Calculated properties

At the r²SCAN ΔSCF on r²SCAN+rVV10 geometries level, a surface Ru atom (bonded to 9 Ru, and to Cl of the adsorbate; 1.2 Å below the adsorbate-free surface's top heavy atom; one of 3 alike) beside the adsorbed product of the step Si2Cl6 → SiCl3* + SiCl3* (SiCl3 = trichlorosilyl) on Ru(0001), with a quarter layer of O in hcp hollows (2×2) (coverage 0.99 per nm²) (remark: its lab check passed, but had no case like this; the product may have lower forms) shows an E_B(Ru 3d5/2) (E_F = 0, calibrated to one experimental line) of 279.64 eV, a ΔBE(Ru 3d5/2) vs. the substrate peak of -0.35 eV, an initial-state component of the Ru 3d5/2 binding energy shift with respect to the substrate line of -0.30 eV and a core-hole screening contribution to the Ru 3d5/2 BE shift relative to the substrate signal of -0.05 eV.